Computed values

formula	space group	system	theory	remark	principal ¹⁷O hyperfine value (smallest in size) [MHz]	principal ¹⁷O hyperfine value (middle in size) [MHz]	principal ¹⁷O hyperfine value (largest in size) [MHz]	core-polarization part of the isotropic ¹⁷O hyperfine coupling [MHz]
hafnium zirconium oxide HfZrO₄	#7	La_Zr–Y_Zr complex, polar orthorhombic phase, Hf and Zr in alternate (001) planes, charge -1, spin 1/2, about C1 symmetry, nucleus: O with 1 Hf at 2.06 Å, 1 O at 2.12 Å, 1 Y at 2.23 Å and 1 La at 2.29 Å, with the most spin	HSE06	this charge is never the stable one	30.5	31.8	-238	77.0
wurtzite ZnO	P63mc	Pb on Zn's site, charge +1, spin 1/2, about C3v symmetry, nucleus: O with 4 Zn at 1.98 to 2.02 Å, 3.16 Å from the atom with the most spin	HSE06	-	-1.54	-1.54	-6.80	1.20
α-Al2O3	R-3c	Ca on Al's site next to Ge on Al's site, charge +2, spin 1, about C1 symmetry, nucleus: O with 4 Al at 1.88 to 2.15 Å and 1 O at 2.13 Å, 7.14 Å from the atom with the most spin	HSE06	-	10.6	10.7	-109	33.4
ferroelectric orthorhombic HfO₂	-	N_O–Hᵢ complex, charge +1, spin 1/2, on the O site with 3 Hf at a mean 2.10 Å, about C1 symmetry, nucleus: O with 4 Hf at 2.12 to 2.31 Å, 2.56 Å from the atom with the most spin	HSE06	this charge is never the stable one; the electron may be partly the host's own	-2.84	-2.98	-18.7	4.16
indium gallium zinc oxide InGaZnO₄	#10	Sn_Ga–Zn_Ga complex, Ga and Zn ordered in rows, charge +1, spin 1/2, about C1 symmetry, nucleus: O with 1 Ga at 1.94 Å and 2 Zn at 2.06 to 2.11 Å, with the most spin	HSE06	-	66.7	67.0	-294	104
monoclinic ZrO₂	-	La_Zr–Si_Zr complex, charge 0, spin 1/2, about C1 symmetry, nucleus: O with 1 Si at 1.69 Å, 1 Zr at 2.20 Å and 1 La at 2.55 Å, 2.13 Å from the atom with the most spin	HSE06	a lower, rearranged state exists	-37.2	-37.8	-164	35.3
bixbyite In₂O₃	#206	Hf_In–v_In complex, charge -1, spin 1/2, on the In site with 6 O at a mean 2.18 Å and the In site with 6 O at a mean 2.19 Å, about C1 symmetry, nucleus: O with 4 In at 2.16 to 2.22 Å, 2.66 Å from the atom with the most spin	HSE06	this charge is never the stable one	3.54	3.89	-26.9	8.43
hafnon (HfSiO₄)	-	P_Si–P_Si complex, charge +1, spin 1/2, about C1 symmetry, nucleus: O with 1 P at 1.61 Å and 2 Hf at 2.23 to 2.28 Å, 1.61 Å from the atom with the most spin	HSE06	this charge is never the stable one	-12.4	-12.7	-24.4	2.39
β-Ga₂O₃	-	In_Ga–v_Ga complex, charge -1, spin 1, on the Ga site with 4 O at a mean 1.84 Å and the Ga site with 6 O at a mean 2.00 Å, about Cs symmetry, nucleus: O with 4 Ga at 1.87 to 2.10 Å, 9.73 Å from the atom with the most spin, mean of 2 alike	HSE06	-	0.16	0.17	-7.20	1.91
α-quartz SiO₂	-	S_O–Oᵢ complex, charge -1, spin 1/2, about C1 symmetry, nucleus: O with 2 Si at 1.57 to 1.71 Å, 2.72 Å from the atom with the most spin	HSE06	this charge is never the stable one	2.11	2.14	-5.23	1.72
magnesium oxide MgO	#225	Pt_Mg center, charge -1, spin 1/2, about D4h symmetry, nucleus: O with 5 Mg at 1.99 to 2.13 Å and 1 Pt at 2.25 Å, 2.25 Å from the atom with the most spin, mean of 4 alike	HSE06	-	-51.3	-51.3	-86.4	8.64
tetragonal TiSrO₃	#140	Tc_Ti center, charge +2, spin 1/2, about C1 symmetry, nucleus: O with 1 Tc at 1.97 Å, 1 Ti at 1.98 Å and 2 Sr at 2.71 to 2.75 Å, 1.97 Å from the atom with the most spin	HSE06	some of the distortion may be the host's own	6.36	6.64	-21.2	6.88